First-principles data

fcc Nb by GFN1-xTB (tight binding) → energy relative to the P6/mmm phase 28.55 meV per atom
tetragonal Ti (space group I4/mmm) by PW91 (remark: doubtful: it includes the strain energy of another functional's geometry) → energy relative to the P6/mmm phase 101.2 meV per atom